Calculated properties

A defect pair of S on a lattice site and N on a lattice site in diamond cubic Si (#227) (μ_tot(q = +1) = 0 μB, μ_tot(q = 0) = 1 μB) was studied in HISS (remark: depends on the cell's size; such values missed their lab check), where its relaxation energy (charge +1, from the geometry of charge 0) equals 0.02 eV, its Huang Rhys factor (charge +1, from the geometry of charge 0) equals 0.62, its effective phonon energy (charge +1, along the +1/0 configuration coordinate) equals 30 meV, its relaxation energy (charge 0, from the geometry of charge +1) equals 0.02 eV, its Huang Rhys factor (charge 0, from the geometry of charge +1) equals 0.59 and its effective phonon energy (charge 0, along the +1/0 configuration coordinate) equals 28 meV.
Within HISS, a defect pair of interstitial O and a Si monovacancy in 4H-SiC (quasi-cubic (k) Si site, total magnetic moment 1 μB for q = -1 and 0 μB for q = -2, metastable configuration for q = -1) (remark: the same atoms are lower as another defect; such values missed their lab check) is found to have a relaxation energy (charge -1, from the geometry of charge -2) of 0.51 eV, a Huang Rhys factor (charge -1, from the geometry of charge -2) of 6.7, an effective phonon energy (charge -1, along the -1/-2 configuration coordinate) of 70 meV, a relaxation energy (charge -2, from the geometry of charge -1) of 0.48 eV, a Huang Rhys factor (charge -2, from the geometry of charge -1) of 6.4 and an effective phonon energy (charge -2, along the -1/-2 configuration coordinate) of 69 meV.
Within HSE06, a defect pair of a Ga monovacancy and a S substitutional on N in hexagonal GaN (M_tot = 3 μ_B at q = +1, M_tot = 2 μ_B at q = 0, metastable state at q = 0) (remark: the spin is unsure; such values missed their lab check) is found to have a relaxation energy (charge +1, from the geometry of charge 0) of 0.60 eV, a Huang Rhys factor (charge +1, from the geometry of charge 0) of 15, an effective phonon energy (charge +1, along the +1/0 configuration coordinate) of 35 meV, a relaxation energy (charge 0, from the geometry of charge +1) of 0.57 eV, a Huang Rhys factor (charge 0, from the geometry of charge +1) of 13 and an effective phonon energy (charge 0, along the +1/0 configuration coordinate) of 37 meV.
Within HISS, Si on Al's site in theta-Al2O3 (C2/m) (on the Al site with 4 O neighbours at a mean 1.77 Å, net spin 1 μB at charge 0 and 0 μB at charge -1) (remark: one charge is never the lowest (negative U); a lower electronic state was found; such values missed their lab check) is found to have a relaxation energy (charge 0, from the geometry of charge -1) of 2.09 eV, a Huang Rhys factor (charge 0, from the geometry of charge -1) of 28, an effective phonon energy (charge 0, along the 0/-1 configuration coordinate) of 69 meV, a relaxation energy (charge -1, from the geometry of charge 0) of 1.84 eV, a Huang Rhys factor (charge -1, from the geometry of charge 0) of 24 and an effective phonon energy (charge -1, along the 0/-1 configuration coordinate) of 73 meV.